- amorphous In-Ga-Zn-O (In:Ga:Zn = 1:2:1), O atom (bonded to 1 In, 2 Ga and 1 Zn; 2.85 Å from the defect) at an O vacancy holding one H (charge +1; as H on metal; the missing O was bonded to 1 In, 1 Ga and 1 Zn; nearest metals Zn at 2.0 Å, Ga at 2.0 Å, In at 2.9 Å, Ga at 3.1 Å and Ga at 3.2 Å): HSE06 on r2SCAN geometries (remark: such values missed their lab check; a learned potential made the glass) quadrupole coupling C_Q of ¹⁷O 2.61 MHz
- amorphous In-Ga-Zn-O (In:Ga:Zn = 3:2:1), O atom (bonded to 1 In and 2 Ga; 3.11 Å from the defect) at interstitial H (charge -1; as H on metal; nearest metals Ga at 1.7 Å, Ga at 1.9 Å, Ga at 2.8 Å, Ga at 2.9 Å and In at 3.3 Å): LAK on r2SCAN geometries (remark: such values missed their lab check; a learned potential made the glass; usually not the lowest form at this charge) quadrupole coupling C_Q of ¹⁷O 5.19 MHz
- adsorbed In cluster of size n = 6 on Ag(111), unreacted with the surface: RPBE (remark: the same calculation in r2SCAN+rVV10 missed its lab check; a larger cell may hold a lower, longer shape) energy of the heaped or upright form less the flat-lying form 0.45 eV
- zinc blende Si0.5Ge0.5, H–vacancy complex (H(i)–Vac(Si)), an ordered alloy, net spin 2 μB at charge -1 and 1 μB at charge -2: HISS (remark: the spin is unsure; such barriers missed their lab check, and real ones can be far lower) Marcus capture barrier (electron capture at charge -1) 0.00 eV, Marcus capture barrier (hole capture at charge -2) 1.33 eV
- gaseous ScCl2(NiPr2), name: dichloro(diisopropylamido)scandium: ωB97M-V//ωB97X-D3(BJ) (remark: not checked against measurements) vertical ionization energy 8.23 eV, adiabatic ionization energy 7.74 eV, vertical electron affinity 0.11 eV, adiabatic electron affinity 1.01 eV, anion vertical detachment energy 1.37 eV
- a single Na adatom on monolayer 1T-ZrS2: HSE06+D3(BJ)//r2SCAN+rVV10 (remark: the same calculation in r2SCAN+rVV10 missed its lab check on metal adatoms; the program warned about an electronic state; may depend on the cell and k-mesh) adsorption energy from the free atom (negative if bound) -2.573 eV
- initially bare Si(111), with adatoms and rest atoms (2×2), after adsorbing 2.0 HF per nm², removal of one surface atom as SiF(g), 1.53 nm² cell: HSE06//r2SCAN+rVV10 (remark: not checked against measurements; a rebuilt layer, which a real surface needn't reach; an upper bound) removal energy (at the easiest site found, with any ligands taken from the surface) 4.62 eV
- Al(CH3)2Cl adsorbed on Al/Ni-terminated NiAl(110) precovered with 3.0 ethylcyclopentadienyl groups per square nanometre, 1.64 nm² cell: r2SCAN+rVV10//rev-vdW-DF2 (remark: the same calculation in rev-vdW-DF2 missed its lab check on clean surfaces; it may split as it lands) adsorption energy (negative if bound) -1.25 eV
- amorphous form of Ga2O3, Ga atom (bonded to 4 O at 1.80 to 1.90 Å) (the lower in coupling of 2 such), defect-free, quenched sample 8: r2SCAN (remark: such values missed their lab check; a learned potential made the glass; the sign means little, as η is near 1) quadrupole coupling C_Q of ⁷¹Ga 18.4 MHz, field-gradient asymmetry η 0.94
- AlTi2N [P63/mmc, #194], Os(i) diffusion: optB86b-vdW on r2SCAN geometries (remark: not checked against measurements) migration barrier (within the (001) plane) 0.57 eV, solution energy at the highest saddle (against bulk Os) 2.50 eV
- amorphous In-Ga-Zn-O (In:Ga:Zn = 5:1:3), O atom (bonded to 2 In and 2 Zn; 3.86 Å from the defect) at an O vacancy holding one H (charge -1; as H on metal; the missing O was bonded to 4 In; nearest metals In at 1.7 Å, In at 1.8 Å, In at 2.2 Å, In at 2.4 Å and Zn at 3.2 Å): r2SCAN (remark: such values missed their lab check; a learned potential made the glass; it may ionize in a larger cell; metals trap two of the electrons, and in HSE06 such forms are almost never as stable as charge +1) quadrupole coupling C_Q of ¹⁷O 2.82 MHz, field-gradient asymmetry η 0.47
- β-phase Si3N4 (0001) surface with areal densities of 6.0 OH/nm² and 6.0 NH/nm², band of the N-H stretch of hydrogen-bonded NH bonded to two Si (one mode per cell) at the reacting site before the step O-H* + SiMe3(NMe2) → O-SiMe3* + HNMe2, 1.5 nm² cell: r2SCAN+rVV10 mean length of the stretching bonds 1.021 Å, Cartesian force constant between the bond's two atoms (along the bond) 38.5 eV/Å², hydrogen-bond length from H to O 2.20 Å
- gas-phase oxidative addition of CH3OH to Ir(Me-amd)(CO) to give IrH(Me-amd)(CH3O)(CO), Me-amd: N,N'-dimethylacetamidinate: ωB97X-D3(BJ) reaction entropy at 298 K and 1 bar -178.5 J/(mol K), zero-point contribution to the reaction enthalpy -0.9 kJ/mol
- amorphous In-Ga-Zn oxide (In:Ga:Zn = 2:1:3), O atom (bonded to 1 In, 1 Ga and 2 Zn; 2.56 Å from the defect) at an O vacancy holding one H (charge -1; as H on metal; the missing O was bonded to 2 In and 1 Ga; nearest metals Ga at 2.0 Å, In at 2.4 Å, In at 2.4 Å, Zn at 3.1 Å and Ga at 3.1 Å): LAK on r2SCAN geometries (remark: such values missed their lab check; a learned potential made the glass; it may ionize in a larger cell; metals trap two of the electrons, and in HSE06 such forms are almost never as stable as charge +1; includes a lasting rearrangement of the glass) quadrupole coupling C_Q of ¹⁷O -3.59 MHz
- the aqueous cleavage of the Ge-Ge bond of Ge(OGeH3)(GeH3)2-GeH3 (a cluster model of germanium under its native oxide) by OH⁻, 3 further explicit waters, etchant at 1 mol/L, direct path with no adduct: ωB97M-V/C-PCM//B3LYP-D4 (remark: this method missed its lab check; a structure keeps a stray imaginary mode) Gibbs energy of the intermediate relative to the separated reactants (with the bond broken and a new group on the center, 25 °C) 55.6 kJ/mol
- 4H-carborundum [P63mc, #186], vacancy–Al complex (Vac(C)–Al(Si)), in its lowest form at each charge: HSE06 (remark: the spin is unsure; not checked against measurements) transition level above the valence band top at a hydrostatic volume change of -1.5% (0/-1) 2.416 eV, transition level above the valence band top at a hydrostatic volume change of +1.5% (0/-1) 2.441 eV, transition level above the valence band top at -2% biaxial strain in the (001) plane (0/-1) 2.220 eV, transition level above the valence band top at +2% biaxial strain in the (001) plane (0/-1) 2.412 eV, transition level above the valence band top at -1% strain under uniaxial stress along [100] in the most favourable orientation (0/-1) 2.294 eV, transition level above the valence band top at +1% strain under uniaxial stress along [100] in the most favourable orientation (0/-1) 2.384 eV
- transition state for the gas-phase ligand-exchange reaction SiBr4 + SiH2I2 → SiBr3I + SiH2BrI, singlet path: ωB97X-D3(BJ) magnitude of the imaginary frequency 95 cm-1, total Hirshfeld charge on the first reactant's atoms -0.17 e
- polar orthorhombic (Pca21) ZrO2 with Mg on 6.25% of the cation sites and W on 6.25% of the cation sites, stress-free, one quasi-random Zr28Mg2W2O64 cell, uniform polarization reversal with oxygen crossing the cation planes, through Pbcm: r2SCAN+rVV10 (remark: this method missed its lab check; real films switch at far lower fields) intrinsic coercive field from the path's steepest slope (forward) 13.6 MV/cm, intrinsic coercive field from the path's steepest slope (backward) 12.9 MV/cm
- Ga3AlP4 [P-43m], Rh on Al's site, an ordered alloy: HSE06 (remark: less sure for a partly filled d or f shell; a charge may not be stable; a lower state may be missing) transition level above valence band (+2/+1) 0.09 eV, transition level below conduction band (+2/+1) 2.20 eV
- transition state in the aqueous cleavage of the Si-O bond of Si(CH=CH2)(CH3)2-OSiH3 (a cluster model of a silylated oxide or low-k film) by HF with H3O⁺, 3 further explicit waters, etchant at 1 mol/L, its parts already together, direct path with no adduct; at this point: Si-F forms, Si-O breaks and 3 H transfers: B3LYP-D4/C-PCM Si-O distance (bond to the leaving group) 1.872 Å, magnitude of the imaginary frequency 252 cm-1, Si-F distance (forming bond) 2.206 Å, angle between the forming bond and the bond to the leaving group 178 degrees
- product complex for the gas-phase ligand-exchange reaction InF3 + SiCl(CH3)3 → InClF2 + SiF(CH3)3, singlet: PW6B95-D3(BJ)//ωB97X-D3(BJ) (remark: not checked against measurements) enthalpy at 298 K relative to the separated reactants -177.3 kJ/mol
- a-InGaO (In:Ga = 1:5), Ga atom (bonded to 4 O; to 5 O without the defect; 3.92 Å from the defect) at an O vacancy holding one H (charge -1; as H on metal; the missing O was bonded to 3 Ga; nearest metals Ga at 1.8 Å, Ga at 1.8 Å, Ga at 2.6 Å, Ga at 3.4 Å and Ga at 3.5 Å): r2SCAN (remark: not checked against measurements; a learned potential made the glass; metals trap two of the electrons, and in HSE06 such forms are almost never as stable as charge +1; includes a lasting rearrangement of the glass; without the cell's charged background, about 0.2 eV higher per unit of positive charge; with the core hole its sign may differ) initial-state Ga 1s binding-energy shift (relative to its element's mean in the defect-free film) -0.11 eV, initial-state Ga 1s binding-energy shift (relative to the same atom without the defect) 0.00 eV
- Ge–Si bond cleavage in Ge(SiH3)2(OH)-SiH3 (SiGe cluster model) by HF2⁻ and NH4⁺ in aqueous solution, 3 further explicit waters, etchant at 1 mol/L, its parts already together, direct path with no adduct: ωB97M-V/SMD//B3LYP-D4 (remark: this method missed its lab check; no saddle was found, so a constrained structure stands in for it; in ωB97M-V/SMD it lies below a neighboring minimum, so is no barrier from that side) Gibbs energy of the first transition state relative to the separated reactants (Ge-F forms and Ge-Si breaks, 25 °C) 154.6 kJ/mol
- reaction Si3H8* → SiH3SiHSiH3* + H* on Si-terminated CoSi2(111) precovered with 3.4 acac per nm², 1.49 nm² cell, acac: acetylacetonate: r2SCAN+rVV10//rev-vdW-DF2 (remark: the same calculation in rev-vdW-DF2 missed its lab check on clean surfaces' barriers; the layer has a lower arrangement that the search missed; the barrier may be too high, as the path starts above the reactants' lowest state; the surface itself rearranges; the layer rearranges into a higher form than its reference, and a lower one may exist; the barrier may be too low, as DFT didn't follow the whole path; the top lies below the separated reactants or products) activation barrier from the adsorbed reactant -0.10 eV, energy of the transition state relative to the gas-phase reactant -0.44 eV